Relaxed structures from a DFT study of antisite disorder in RhSi (Pnma); long-range order parameter 0.50, where 1 is ordered and 0 random

They can include metastable forms, forms that only their symmetry keeps from distorting, and reference structures, such as a clean host or a free molecule. Many lattices were held, and may come from another functional. Learned potentials proposed many of the starting structures, and made any amorphous part.

A periodic cell (100 Rh and 100 Si atoms), relaxed in PBEsol with the lattice free:
200
Lattice="-6.1462 11.7284 0.5804 -11.9658 -6.0241 -6.5602 -6.1239 -2.3234 12.6834" pbc="T T T"
Si -14.047 -2.551 -5.58
Rh -15.054 1.993 -5.561
Rh -11.672 -2.739 -5.115
Si -16.917 5.07 -4.654
Rh -13.377 -0.072 -4.624
Si -12.623 -4.909 -4.506
Rh -14.9 6.265 -3.951
Rh -15.498 -1.764 -3.8
Si -13.274 2.181 -3.824
Rh -16.963 2.833 -3.713
Rh -10.936 2.668 -3.638
Si -15.447 0.679 -3.359
Si -14.975 4.006 -3.186
Si -10.422 -2.513 -2.874
Si -13.122 -1.632 -2.917
Si -18.361 4.638 -2.573
Si -12.892 6.149 -2.571
Rh -12.295 -3.819 -2.479
Rh -12.338 8.497 -2.53
Si -16.538 6.514 -2.277
Rh -8.806 -0.995 -2.161
Si -10.317 0.777 -2.183
Rh -8.533 -3.898 -2.034
Rh -12.614 1.025 -1.974
Rh -9.801 5.255 -1.969
Si -8.941 2.898 -1.867
Rh -15.164 2.27 -1.557
Rh -6.465 3.065 -1.508
Si -7.533 5.451 -1.519
Si -10.508 7.429 -1.469
Rh -16.356 -0.479 -1.201
Rh -14.426 -2.614 -1.102
Rh -18.046 2.838 -1.087
Rh -14.916 5.102 -1.054
Rh -11.696 -1.457 -0.854
Si -13.634 -4.951 -0.699
Rh -6.16 -0.833 -0.711
Si -14.022 -0.316 -0.743
Si -1.95 -0.333 -0.68
Si -13.143 3.191 -0.711
Si -4.863 1.292 -0.525
Rh -10.816 2.635 -0.548
Rh -12.165 5.268 -0.528
Rh -17.733 5.542 -0.449
Si -10.076 -4.285 -0.338
Si -8.008 -2.444 -0.197
Rh -8.236 1.257 -0.212
Rh -9.694 9.609 -0.109
Si -9.609 -0.58 -0.003
Rh -8.326 7.093 -0.016
Rh -12.176 8.039 0.17
Si -16.218 3.595 0.27
Rh -8.419 3.966 0.288
Rh -5.945 5.22 0.314
Si -19.691 3.501 0.415
Si -10.136 5.409 0.619
Si -3.626 5.529 0.7
Si -13.776 6.414 0.699
Si -13.087 -2.617 0.833
Si -17.252 -1.216 0.843
Rh -13.497 1.36 0.766
Si -6.377 2.704 0.783
Rh -6.806 9.563 0.803
Rh -17.723 1.086 1.019
Si -5.637 7.416 1.023
Rh -11.9 -4.521 1.077
Si -4.563 -0.868 1.071
Si -15.514 0.503 1.282
Si -10.184 7.799 1.348
Rh -10.001 -2.374 1.354
Si -6.898 0.146 1.387
Rh -11.111 0.332 1.37
Si -9.697 2.278 1.544
Rh -14.627 -4.599 1.583
Si -3.708 1.684 1.618
Rh -17.649 -3.462 1.661
Rh -15.705 5.613 1.787
Rh -15.192 -1.832 1.904
Rh -12.039 3.325 1.939
Rh -17.919 3.836 2.047
Rh -11.79 6.118 2.182
Si -13.1 -0.584 2.259
Rh -15.371 2.756 2.334
Si -7.185 4.477 2.263
Rh -20.656 4.258 2.366
Si -12.869 -6.022 2.608
Rh -13.848 7.985 2.639
Si -8.208 -1.483 2.668
Si -13.825 4.655 2.741
Si -19.034 0.065 2.771
Rh -9.564 4.435 2.838
Si -10.487 -4.583 2.886
Si -2.57 -0.084 2.933
Rh -5.668 2.159 2.895
Rh -9.44 9.339 2.992
Rh -5.877 6.209 3.071
Rh -12.215 -2.691 3.228
Si -5.794 -2.364 3.21
Si -7.273 8.193 3.242
Si -16.539 -4.691 3.348
Si -17.174 1.761 3.446
Si -13.289 1.864 3.35
Si -17.189 -2.134 3.547
Si -10.641 -0.795 3.488
Si -21.825 2.496 3.512
Si -6.457 0.17 3.746
Rh -10.432 1.672 3.69
Si -10.398 7.189 3.781
Si -16.886 -7.092 3.882
Si -15.102 -0.805 3.984
Rh -19.414 2.435 4.116
Si -11.449 3.906 4.141
Rh -14.717 -6.008 4.245
Rh -9.484 -2.978 4.177
Si -16.977 4.229 4.177
Rh -21.149 0.196 4.332
Si -12.849 6.71 4.297
Rh -15.099 -3.155 4.566
Rh -12.723 -0.175 4.555
Si -8.338 2.007 4.63
Rh -6.97 4.151 4.59
Si -8.77 5.635 4.699
Rh -15.102 5.69 4.664
Rh -8.636 -0.358 4.771
Rh -3.731 0.782 4.818
Rh -15.18 1.34 4.832
Si -4.675 3.244 4.783
Rh -17.686 -0.188 4.904
Si -18.457 -5.257 5.06
Rh -17.978 6.114 5.345
Si -6.579 6.569 5.341
Si -9.839 10.045 5.312
Si -11.538 -3.003 5.446
Rh -8.717 7.911 5.39
Rh -5.83 -1.153 5.477
Rh -17.832 -2.952 5.63
Si -7.633 -2.863 5.622
Si -19.736 -1.473 5.573
Rh -6.238 1.67 5.648
Rh -12.493 2.442 5.73
Rh -9.583 3.692 5.724
Si -13.009 4.794 5.664
Rh -11.569 7.89 5.833
Rh -18.078 -7.533 5.931
Si -13.867 -4.659 5.922
Rh -21.625 3.217 5.938
Si -15.085 3.495 5.941
Si -14.017 -1.584 6.016
Si -19.499 1.071 5.972
Rh -17.347 2.564 5.983
Si -19.34 4.05 6.014
Si -15.852 -6.336 6.5
Si -10.084 -0.622 6.62
Si -15.889 -3.267 6.894
Si -15.788 0.595 6.947
Si -7.415 3.593 6.874
Si -10.027 6.435 6.918
Rh -9.657 -3.235 6.967
Si -3.911 -0.206 6.964
Si -16.244 6.113 7.115
Rh -8.51 1.366 7.229
Rh -13.845 6.519 7.151
Rh -12.093 -4.376 7.303
Rh -12.105 -1.617 7.264
Si -17.432 -1.298 7.312
Rh -7.836 -1.309 7.446
Rh -11.575 4.716 7.505
Si -6.237 0.313 7.667
Si -10.246 2.855 7.832
Si -13.201 3.056 7.808
Rh -18.122 4.608 7.934
Rh -19.219 2.015 8.04
Rh -14.827 -4.891 8.129
Rh -15.047 -1.427 8.182
Rh -8.516 7.644 8.23
Rh -5.254 -1.797 8.274
Rh -11.109 0.77 8.299
Rh -15.197 4.219 8.271
Rh -8.863 4.833 8.373
Si -16.913 2.637 8.5
Rh -14.513 1.495 8.794
Si -13.276 8.274 8.766
Rh -11.315 7.049 8.882
Si -13.143 -3.041 9.01
Si -13.088 -0.326 9.047
Si -9.138 -0.385 9.116
Si -7.842 2.716 9.208
Si -13.156 5.369 9.188
Rh -15.518 6.471 9.602
Rh -8.69 -2.724 9.777
Rh -11.852 3.039 9.773
Rh -11.228 -1.458 9.938
Si -10.867 -3.737 9.987
Si -9.848 4.05 10.418
Si -10.378 1.271 10.622
Si -13.816 6.832 11.249
Rh -11.966 5.399 11.303
Rh -8.73 -0.418 11.489
Rh -8.473 2.328 11.47
Si -10.762 7.153 12.454

A periodic cell (100 Rh and 100 Si atoms), relaxed in PBEsol with the lattice free:
200
Lattice="5.4517 -9.4114 -6.3089 -11.1079 -9.3554 -0.2572 -5.8737 6.2645 -12.9723" pbc="T T T"
Rh -11.058 -11.037 -18.797
Si -6.942 -6.925 -18.449
Rh -5.341 -5.122 -18.139
Rh -6.701 -9.3 -18.008
Rh -2.631 -2.219 -17.608
Si -9.638 -9.523 -17.463
Si -0.765 -3.637 -17.282
Si -12.13 -9.806 -17.063
Rh -2.772 -5.099 -17.119
Rh -8.796 -7.464 -16.859
Si -4.971 -9.201 -16.514
Si -6.22 -3.752 -16.481
Rh -6.069 -7.128 -16.251
Si -4.499 -1.822 -16.054
Si -10.798 -7.833 -15.891
Rh -6.528 -11.31 -15.829
Si -4.515 -5.49 -15.584
Si -10.967 -12.245 -15.517
Si -2.756 -3.414 -15.345
Si -9.351 -13.989 -15.169
Rh -3.33 -7.604 -15.235
Rh -14.382 -6.899 -15.183
Rh -10.243 -5.492 -15.185
Rh -2.674 -0.611 -15.229
Si -8.755 -11.283 -14.954
Rh -10.772 -9.949 -14.963
Rh -7.88 -8.991 -14.928
Si -7.969 -6.39 -14.908
Rh -7.993 -3.935 -14.781
Rh -8.916 -1.025 -14.731
Rh -4.171 -10.166 -14.527
Rh -5.102 -3.503 -14.371
Si -1.158 -7.07 -14.308
Rh -6.121 2.307 -14.274
Si -5.775 -8.376 -14.173
Si -12.203 -3.625 -14.103
Rh -5.33 -0.445 -14.148
Rh -11.895 -7.342 -13.925
Si -6.965 -2.041 -13.804
Rh -5.942 -6.062 -13.695
Rh -2.73 -5.312 -13.749
Si -0.393 -4.75 -13.556
Si -6.233 -10.924 -13.507
Rh -1.429 -2.638 -13.534
Si -2.329 -9.194 -13.422
Si -13.432 -5.61 -13.376
Rh -7.813 -12.8 -13.328
Si -9.86 -4.247 -13.179
Si -3.686 -1.913 -13.235
Si -7.657 0.503 -13.169
Si -9.299 -8.969 -13.134
Si -9.879 -6.672 -12.992
Si -8.03 3.226 -13.024
Rh -2.834 0.347 -12.865
Si -10.165 -0.552 -12.779
Si -4.196 2.133 -12.698
Si -15.179 -3.797 -12.559
Rh -0.333 -8.32 -12.452
Rh -4.259 -7.87 -12.444
Si -6.899 -4.348 -12.439
Si -5.619 -12.991 -12.162
Rh -10.975 -10.306 -12.175
Rh -6.996 -9.122 -12.212
Rh -11.283 -2.691 -12.176
Rh -8.5 -2.662 -12.205
Rh -9.632 1.73 -12.111
Si 0.626 -6.203 -11.944
Rh -4.454 -10.78 -11.763
Si -12.172 -8.317 -11.79
Rh -5.617 -2.269 -11.755
Rh -13.853 -1.912 -11.821
Rh -5.808 3.593 -11.818
Rh -6.732 -15.173 -11.696
Si -8.515 -10.944 -11.696
Si -2.483 -6.573 -11.708
Rh -11.669 -5.572 -11.651
Si -9.28 -13.588 -11.611
Rh -5.666 0.638 -11.548
Rh -5.004 -5.173 -11.293
Si -0.786 -3.138 -11.344
Rh -8.874 -5.413 -11.189
Rh -2.797 -1.767 -11.108
Si -8.715 -7.805 -10.965
Rh -14.358 -5.592 -11.049
Rh -2.292 -9.078 -10.895
Rh -8.258 -0.311 -10.917
Si -7.46 1.978 -10.795
Si -12.89 -3.72 -10.693
Rh -2.477 -4.514 -10.594
Si -2.411 -11.622 -10.482
Rh -7.393 -12.747 -10.446
Si -4.867 -8.736 -10.403
Si -9.669 -2.334 -10.174
Rh -6.638 -7.201 -10.064
Rh -3.179 0.907 -10.136
Rh -10.119 -11.924 -10.031
Rh -0.728 -6.646 -10.035
Si -4.336 -3.195 -9.966
Si -5.432 -14.488 -9.859
Si -12.668 -6.817 -9.893
Si -7.019 -4.813 -9.789
Si -1.015 -0.978 -9.819
Si -5.011 2.356 -9.829
Si -5.346 -11.769 -9.728
Rh -6.962 -10.021 -9.719
Si -5.309 -0.825 -9.723
Si -0.416 -8.917 -9.471
Si -10.62 -5.245 -9.492
Rh -7.36 -2.523 -9.543
Rh -3.57 -13.227 -9.054
Si -0.798 -4.233 -9.082
Si -9.938 -8.206 -8.973
Si -4.811 -5.685 -8.959
Rh -3.701 -10.307 -8.918
Si -2.63 -7.875 -8.872
Rh -7.668 -15.251 -8.798
Rh 1.67 -7.914 -8.835
Si -8.764 -13.175 -8.488
Si -8.986 -10.399 -8.509
Rh -3.157 -1.258 -8.426
Rh -8.704 -6.028 -8.262
Si 0.829 -5.815 -8.304
Rh -4.629 -15.872 -8.138
Si -7.544 -8.157 -8.092
Rh -10.095 -3.465 -8.084
Rh -4.72 -7.779 -7.984
Rh -6.151 -13.169 -7.89
Rh -11.391 -10.015 -7.937
Rh -11.515 -6.919 -7.876
Si -2.25 0.836 -7.857
Rh 0.491 -10.215 -7.804
Rh -3.61 -3.982 -7.842
Rh 4.19 -8.579 -7.677
Si -5.701 -10.025 -7.593
Rh -6.416 -4.359 -7.49
Rh -5.917 -1.408 -7.454
Rh -0.837 -7.464 -7.377
Si -13.594 -5.85 -7.299
Rh -1.791 -11.777 -7.21
Si -8.022 -2.484 -7.244
Si -7.742 -11.703 -6.885
Si -4.087 -12.272 -6.815
Rh -0.734 -4.629 -6.782
Si -1.918 -2.385 -6.793
Si -6.58 -15.457 -6.744
Si 2.307 -7.324 -6.579
Rh -2.942 -14.303 -6.52
Si -1.342 -9.693 -6.324
Si -3.006 -7.52 -6.333
Si -4.022 -0.573 -6.332
Si -9.717 -10.134 -6.179
Si 2.342 -10.071 -6.194
Si -9.944 -6.15 -6.198
Si -7.249 -6.102 -6.191
Rh -3.75 -9.779 -6.124
Rh -6.594 -8.463 -5.949
Si 1.479 -3.945 -5.928
Si -4.997 -3.389 -5.835
Si -2.795 -4.541 -5.66
Rh -8.749 -4.031 -5.656
Rh -3.039 1.581 -5.728
Rh -5.911 -11.331 -5.627
Rh -4.777 -5.952 -5.628
Rh 0.539 -8.527 -5.261
Si 0.346 -6.164 -5.327
Rh -5.481 -14.043 -5.229
Rh -10.764 -8.272 -5.152
Rh -0.17 -2.359 -5.225
Rh 2.709 -5.633 -4.806
Rh -8.525 -11.699 -4.667
Rh -2.913 -2.515 -4.469
Rh -2.148 -11.243 -4.387
Si -8.378 -9.171 -4.385
Rh -5.53 -1.544 -4.437
Rh -2.092 -8.476 -4.27
Rh -8.572 -6.716 -4.299
Si -2.926 -6.302 -4.053
Rh -1.09 -4.709 -3.952
Rh -6.52 -4.289 -4.034
Si -3.442 -0.277 -3.98
Si -6.252 -7.425 -3.916
Si -3.937 -9.795 -3.655
Si -0.983 -0.75 -3.705
Si -1.678 1.713 -3.722
Si -6.565 -12.371 -3.416
Rh -6.232 -9.831 -3.417
Si -0.923 -6.855 -2.985
Si -4.836 -5.704 -2.987
Si 1.176 -5.314 -2.986
Si 0.69 -2.672 -3.014
Si -10.24 -8.523 -2.829
Si -4.784 -2.913 -2.535
Si -7.652 -5.782 -2.265
Rh -8.733 -10.26 -2.029
Rh -3.002 -4.45 -1.978
Rh -2.34 -1.679 -1.932
Rh -5.998 -7.464 -1.579
Rh -5.811 -4.64 -1.24
Si -8.378 -8.005 -1.115
Si -0.046 -1.307 -1.041

A periodic cell (100 Rh and 100 Si atoms), relaxed in PBEsol with the lattice free:
200
Lattice="5.39 -9.4004 -6.317 -11.0891 -9.4305 -0.2218 -5.7763 6.2594 -12.9661" pbc="T T T"
Rh -11.042 -11.179 -18.75
Si -6.829 -6.899 -18.499
Rh -5.257 -5.111 -18.203
Si -9.516 -9.428 -18.081
Rh -6.73 -9.337 -18.066
Rh -2.577 -2.227 -17.571
Si -0.731 -3.685 -17.23
Rh -2.728 -5.114 -17.137
Si -11.992 -9.909 -16.974
Rh -8.724 -7.542 -16.913
Si -4.989 -9.265 -16.53
Si -6.143 -3.791 -16.499
Rh -6.026 -7.167 -16.291
Si -4.427 -1.836 -16.004
Rh -6.5 -11.321 -15.835
Si -10.605 -8.057 -15.834
Si -4.464 -5.538 -15.604
Si -10.955 -12.31 -15.44
Si -2.714 -3.449 -15.337
Rh -3.316 -7.645 -15.226
Rh -10.174 -5.554 -15.178
Rh -2.637 -0.584 -15.198
Si -9.332 -14.066 -15.092
Rh -14.301 -6.984 -15.14
Si -8.763 -11.316 -14.995
Si -7.919 -6.445 -14.95
Rh -7.888 -9.039 -14.904
Rh -10.871 -10.052 -14.762
Rh -7.926 -3.978 -14.793
Rh -8.829 -1.034 -14.721
Rh -4.158 -10.211 -14.524
Rh -5.047 -3.562 -14.389
Si -1.149 -7.106 -14.285
Rh -6.06 2.355 -14.297
Si -5.776 -8.431 -14.183
Si -12.044 -3.789 -14.097
Rh -5.308 -0.382 -14.133
Rh -11.808 -7.406 -13.942
Rh -2.702 -5.341 -13.751
Si -6.9 -2.073 -13.85
Rh -5.907 -6.116 -13.739
Si -6.25 -10.976 -13.5
Si -0.388 -4.76 -13.504
Rh -1.447 -2.656 -13.48
Si -2.325 -9.237 -13.405
Rh -7.831 -12.852 -13.304
Si -13.365 -5.702 -13.317
Si -9.747 -4.32 -13.161
Si -3.676 -1.887 -13.234
Si -7.587 0.475 -13.161
Si -9.302 -9.043 -13.099
Si -9.808 -6.732 -12.977
Si -7.982 3.193 -13.024
Rh -2.701 0.323 -12.802
Si -10.081 -0.653 -12.743
Si -4.14 2.061 -12.716
Si -6.87 -4.402 -12.488
Si -15.061 -3.912 -12.478
Rh -0.338 -8.334 -12.408
Rh -4.271 -7.922 -12.446
Rh -6.993 -9.179 -12.196
Rh -8.438 -2.697 -12.187
Si -5.639 -13.024 -12.089
Rh -10.985 -10.336 -12.062
Rh -11.223 -2.808 -12.138
Rh -9.563 1.674 -12.119
Si 0.649 -6.227 -11.897
Rh -5.606 -2.274 -11.855
Si -2.438 -6.667 -11.77
Rh -5.718 3.539 -11.793
Rh -4.492 -10.826 -11.735
Si -12.064 -8.271 -11.725
Rh -13.793 -2.048 -11.675
Rh -6.747 -15.181 -11.634
Si -9.324 -13.597 -11.595
Si -8.548 -10.979 -11.628
Rh -11.587 -5.691 -11.587
Rh -5.588 0.604 -11.499
Rh -5.02 -5.279 -11.34
Si -0.816 -3.085 -11.281
Rh -8.805 -5.478 -11.163
Rh -14.268 -5.667 -10.972
Rh -2.902 -1.796 -11.042
Rh -2.322 -9.109 -10.874
Si -8.692 -7.873 -10.91
Rh -8.195 -0.353 -10.903
Rh -2.517 -4.548 -10.759
Si -7.399 1.939 -10.793
Si -12.747 -3.84 -10.574
Si -2.44 -11.639 -10.533
Rh -7.437 -12.759 -10.406
Si -4.88 -8.768 -10.398
Si -9.541 -2.417 -10.12
Rh -3.078 0.924 -10.108
Rh -6.626 -7.231 -10.02
Rh -0.753 -6.627 -10.043
Si -4.488 -3.31 -10.02
Rh -10.16 -12.004 -9.936
Si -5.44 -14.611 -9.761
Si -12.619 -6.85 -9.775
Si -6.956 -4.853 -9.772
Si -1.095 -0.921 -9.788
Si -4.943 2.34 -9.799
Si -5.4 -11.804 -9.685
Rh -6.985 -10.033 -9.684
Si -5.177 -0.848 -9.685
Rh -7.127 -2.534 -9.566
Si -0.435 -8.89 -9.475
Si -10.534 -5.306 -9.442
Rh -3.577 -13.264 -9.161
Si -0.999 -4.252 -9.08
Si -4.666 -5.704 -8.984
Rh -3.727 -10.338 -8.906
Si -9.916 -8.267 -8.907
Rh 1.638 -7.822 -8.893
Si -2.641 -7.914 -8.843
Rh -7.685 -15.276 -8.704
Si -8.978 -10.481 -8.455
Si -8.739 -13.198 -8.422
Si 0.791 -5.72 -8.365
Rh -3.117 -1.175 -8.348
Rh -8.622 -6.03 -8.201
Rh -3.291 -3.96 -8.096
Rh -4.605 -15.956 -7.99
Si -7.537 -8.184 -8.042
Rh -10.105 -3.506 -8.028
Rh 0.589 -10.199 -7.869
Rh -11.354 -10.078 -7.873
Rh -4.718 -7.759 -7.946
Rh -6.105 -13.232 -7.843
Rh -11.44 -6.939 -7.793
Si -2.213 0.874 -7.759
Si -5.727 -10.015 -7.573
Rh 4.105 -8.546 -7.638
Rh -6.23 -4.419 -7.487
Rh -0.815 -7.452 -7.398
Rh -5.854 -1.416 -7.393
Rh -1.674 -11.715 -7.338
Si -7.934 -2.588 -7.337
Si -13.572 -5.965 -7.187
Si -4.068 -12.05 -7.034
Si -7.708 -11.759 -6.826
Rh -0.692 -4.622 -6.788
Si -1.934 -2.377 -6.744
Si -6.61 -15.521 -6.65
Rh -2.992 -14.059 -6.61
Si 2.235 -7.313 -6.585
Si -1.309 -9.673 -6.336
Si -2.963 -7.516 -6.317
Si 2.371 -10.04 -6.228
Si -3.953 -0.643 -6.189
Si -9.719 -10.2 -6.111
Rh -3.736 -9.764 -6.131
Si -9.901 -6.149 -6.143
Si -7.199 -6.111 -6.113
Rh -6.54 -8.487 -5.92
Si 1.526 -3.954 -5.901
Si -2.834 -4.643 -5.821
Si -4.971 -3.444 -5.752
Rh -8.664 -4.072 -5.699
Rh -5.859 -11.37 -5.616
Rh -2.972 1.531 -5.593
Rh -4.81 -6.033 -5.534
Si 0.339 -6.145 -5.331
Rh 0.505 -8.503 -5.223
Rh -0.151 -2.394 -5.22
Rh -5.544 -14.048 -5.144
Rh -10.759 -8.294 -5.111
Rh 2.7 -5.653 -4.775
Rh -8.482 -11.744 -4.609
Rh -2.941 -2.605 -4.508
Rh -2.168 -11.296 -4.405
Si -8.387 -9.193 -4.374
Rh -5.516 -1.561 -4.397
Rh -2.133 -8.523 -4.243
Rh -8.607 -6.725 -4.215
Si -2.906 -6.305 -4.051
Rh -1.133 -4.718 -3.986
Rh -6.503 -4.338 -4.001
Si -12.696 -7.664 -3.856
Si -6.317 -7.525 -3.837
Si -0.957 -0.711 -3.844
Si -3.989 -9.875 -3.696
Si -3.422 -0.398 -3.742
Si -6.537 -12.538 -3.365
Rh -6.29 -9.927 -3.416
Si -0.895 -6.9 -3.061
Si -4.836 -5.805 -2.982
Si 1.122 -5.286 -2.995
Si 0.693 -2.631 -3.006
Si -10.223 -8.574 -2.769
Si -4.855 -2.968 -2.496
Si -7.654 -5.876 -2.18
Rh -8.747 -10.358 -1.984
Rh -3.017 -4.459 -2.002
Rh -2.187 -1.715 -1.991
Rh -5.995 -7.569 -1.529
Rh -5.8 -4.742 -1.24
Si -8.313 -8.171 -1.012
Si -0.022 -1.27 -0.973
